Compound, Symmetry, Theory, Result, experiment
C30H16CuN6O2, "P-1, #2", HSE06, magnitude of the largest Cu magnetic moment within atomic spheres 0.71 Bohr magnetons, -
Ba2NiAsN, P4/mmm, HSE06, magnitude of the largest Ni magnetic moment within atomic spheres 0.21 Bohr magnetons, -
RbAgYBr6, "C2, #5", HSE06, magnitude of the largest Ag magnetic moment within atomic spheres 0.33 Bohr magnetons; magnitude of the largest Br magnetic moment within atomic spheres 0.13 Bohr magnetons, -
dirubidium chromium tetrachloride (Rb2CrCl4), "Cmce, #64", HSE06, magnitude of the largest Cr magnetic moment within atomic spheres 3.46 Bohr magnetons, "Rb2CrCl4 (K2NiF4 type, I4/mmm): ordered moment = 3.8 μB (for Cr, 4.3 K, neutron scattering)"
Na4Cu(P3O9)2·4H2O, "P-1, #2", HSE06, magnitude of the largest Cu magnetic moment within atomic spheres 0.81 Bohr magnetons, -
Tl3Co2F7, "C2, #5", HSE06, magnitude of the largest Co magnetic moment within atomic spheres 2.63 Bohr magnetons, -
K2MnI5, "I4mm, #107", HSE06, magnitude of the largest Mn magnetic moment within atomic spheres 4.28 Bohr magnetons, -
KCrP2O7, "P21/c, #14", HSE06, magnitude of the largest Cr magnetic moment within atomic spheres 2.43 Bohr magnetons, -
Ag2CuO2, "Immm, #71", HSE06, magnitude of the largest Cu magnetic moment within atomic spheres 0.68 Bohr magnetons; magnitude of the largest O magnetic moment within atomic spheres 0.16 Bohr magnetons, -
Ni2Mn3V(PO4)6, "P1, #1", HSE06, magnitude of the largest Mn magnetic moment within atomic spheres 3.30 Bohr magnetons; magnitude of the largest Ni magnetic moment within atomic spheres 1.75 Bohr magnetons; magnitude of the largest V magnetic moment within atomic spheres 0.79 Bohr magnetons, -
FeHfF6, "P-1, #2", HSE06, magnitude of the largest Fe magnetic moment within atomic spheres 3.49 Bohr magnetons, -
AgCu5F12, "P-1, #2", HSE06, magnitude of the largest Cu magnetic moment within atomic spheres 0.82 Bohr magnetons; magnitude of the largest Ag magnetic moment within atomic spheres 0.62 Bohr magnetons, -